Simulation summary

Ag2Mo3Te3O16 (space group C2, No. 5) by DFT (r2SCAN) => band-gap shift per unit pressure -114 meV/GPa, computed derivative of the band gap with respect to ln V 4.13 eV, computed dE_g^dir/d ln V 3.99 eV, incompressibility K 36.2 GPa
RbBa2P5O15 (space group Pc) by DFT (r2SCAN) => band-gap shift per unit pressure 70.8 meV/GPa, computed derivative of the band gap with respect to ln V -2.97 eV, computed dE_g^dir/d ln V -3.28 eV, incompressibility K 42.0 GPa